DFT results

DFT (r2SCAN) gives the (100) surface of CoNi4Cu5 [C2/m] (film 12.4 angstroms in thickness) an electron work function of 4.40 eV.